Simulation summary

antipolar orthorhombic (Pbca) ZrO2 with N on 1.56% of the anion sites and F on 1.56% of the anion sites, no external stress, supercell composition Zr32O62NF by r²SCAN+rVV10 => effective coordination number of Zr 6.8, mean bond length of Zr 2.151 Å, effective coordination number of O 3.4, mean bond length of O 2.148 Å, effective coordination number of N 4.0, mean bond length of N 2.118 Å
nitrogen-doped polar orthorhombic ZrO2 (space group Pca2_1), N on 3.12% of anion sites, compensating V_O on 1.56% of O sites, lattice-matched to the (001) plane of the polar phase at +2% biaxial strain, in its own lowest-energy orientation, Zr32O61N2 supercell by r²SCAN+rVV10 => effective coordination number of Zr 6.5, mean bond length of Zr 2.154 Å, effective coordination number of O 3.3, mean bond length of O 2.154 Å, effective coordination number of N 3.8, mean bond length of N 2.148 Å